Computed values

Crystal; Symmetry; Case; Method; Result
InSn; P4/mmm; (110) surface, 4.7 Å film; GGA-PBEsol; electronic DOS in a window of about ±0.2 eV centered on the Fermi energy 0.715 states/eV per atom
Hg2ZnTe3; C2; neutral Li interstitial, 24-atom cell, from the pure elements; GGA-PBEsol; E_f -0.6 eV